{"formula": "UCu4Al8", "sg": "I4/mmm", "xc": "r²SCAN", "ρλ along the worst axis [×10⁻¹⁶ Ω m²]": 24.3}
{"formula": "Ag3ZnAl2", "sg": "Imma, orthorhombic", "xc": "r²SCAN", "CIE L*": 89, "a*": 1, "b* value": 4, "C*ab": 4}